Q: What does DFT-PBEsol give for Cl transport along the coincidence interface of Cu(111) with SiO2(0001) (α-quartz, O-terminated) (4:1 surface unit cells, twist angle 0°, in-plane strain in SiO2 of 2.8% and 2.8%) (remark: the same calculation in r2SCAN missed its lab check; an idealized interface; may depend on the cell's width)?
A: The migration barrier of the Cl interstitial or interstitialcy (along [-101]) is 1.90 eV and the migration barrier of the Cl interstitial or interstitialcy (along [1-21]) is 1.90 eV.